Ba4As2ClBr in P2/m
functional: PBEsol
bulk elastic modulus: 28 GPa

V3ScO4Br4 in Fmm2
functional: rVV10
bulk elastic modulus: 44 GPa

VPt in P4/mmm
functional: PBEsol
bulk elastic modulus: 272 GPa

WCoRu in Imm2
functional: PET-OMat-S (machine-learned potential)
bulk elastic modulus: 253 GPa